Calculated properties

formula	symmetry	system	method	remark	maximum zone-center phonon frequency (no LO-TO splitting) [1/cm]
CaAg2SiS4	I222	-	r2SCAN meta-GGA	without LO-TO splitting	509
RbGdIn2I6	R3	-	r2SCAN meta-GGA	without LO-TO splitting	124
CuSiAsTe	R3m	-	DFT-LDA	without LO-TO splitting	359
triclinic In₂GaAuO₆	P-1	on the lattice of ScIn2AuO6	r2SCAN meta-GGA	without LO-TO splitting	630
tetragonal ordered Cd₀.₂₅Zn₀.₇₅Se	P-4m2	+1.5% biaxial strain in the (110) plane	Stillinger-Weber (force field)	without LO-TO splitting	325
tetragonal BaMgAg₂Al	I-4m2	-	GGA-PBEsol	without LO-TO splitting	230
In3Sb2	P-3m1	-	MACE-MPA-0 (machine-learned potential)	without LO-TO splitting	118
YPd2Ge2	I4/mmm	+1% uniaxial strain along [100]	vdW-DF-C09	without LO-TO splitting	283
TaIr3	P63/mmc	-	GGA-PBEsol	without LO-TO splitting	213
tetragonal As₂O₂Se	I4/mmm	-	SevenNet-0 (machine-learned potential)	without LO-TO splitting	479
trigonal HfTi₂Ga₃	P-3m1	-	PET-OMat-S (machine-learned potential)	without LO-TO splitting	229
monoclinic Au₂CdSnS₃Se	Cm	on the lattice of Ag2CdSnS3Se	GGA-PBEsol	without LO-TO splitting	336
monoclinic BaCuBiTe₃	P2₁/m	-	PET-OMat-S (machine-learned potential)	without LO-TO splitting	153
orthorhombic V₄WRu	Cmmm	-1% biaxial strain in the (001) plane	GGA-PBEsol	without LO-TO splitting	343
black orthorhombic CsPbI₃	-	-0.8% uniaxial strain along [100]	CHGNet 0.3.0+D3(BJ) (machine-learned potential)	without LO-TO splitting	92
orthorhombic ordered Sr₀.₅Ca₀.₅O	Pnma	-	r2SCAN+D3(BJ)-ATM	without LO-TO splitting	580
tetragonal NaMgBiO₄	I-4	at 20 GPa	PET-OMat-S (machine-learned potential)	without LO-TO splitting	639
trigonal WVS₃Se	P3m1	+1.5% biaxial strain in the (0001) plane	rVV10	without LO-TO splitting	388
monoclinic Rb₂HOBr	P2₁/m	+1% uniaxial strain along [001], other dimensions held	r2SCAN meta-GGA	without LO-TO splitting	3766
MgPb3S4	P3m1	-	HSE06 hybrid DFT	without LO-TO splitting	337
monoclinic As₃PSe₆	Pm	-	PET-OMat-S+D3(BJ) (machine-learned potential)	without LO-TO splitting	318
tetragonal TiAgCu	I4mm	on the lattice of ZrAgCu	r2SCAN meta-GGA	without LO-TO splitting	196
MoSi2-type Au2Al	I4/mmm	+1.6% uniaxial strain along [110], other dimensions held	EAM (force field)	without LO-TO splitting	221
orthorhombic ordered AlSBr₀.₅I₀.₅	Pmm2	-	r2SCAN+D3(BJ)	without LO-TO splitting	407
cubic Mn₂CoGe	F-43m	-1% biaxial strain in the (001) plane	GGA-PBEsol	without LO-TO splitting	274
monoclinic ordered KAlSe₁.₅Te₀.₅	C2	on the lattice of Ag2Al2Se3Te	r2SCAN meta-GGA	without LO-TO splitting	427
Sc2AsPSe6Te2	P1	-	PET-OMat-S (machine-learned potential)	without LO-TO splitting	393
LuZnPO	R-3m	-	MACE-MPA-0 (machine-learned potential)	without LO-TO splitting	468
LiMgRhH6	F-43m	-	GGA-PBEsol	without LO-TO splitting	2009
Na2YBiTe4	P2/m	+2% biaxial strain in the (100) plane	GGA-PBEsol	without LO-TO splitting	167
NbGa3	I4/mmm	-0.8% uniaxial strain along [001]	PET-OMat-S (machine-learned potential)	without LO-TO splitting	236
FeMn3B2	Fmm2	-	GGA-PBEsol	without LO-TO splitting	630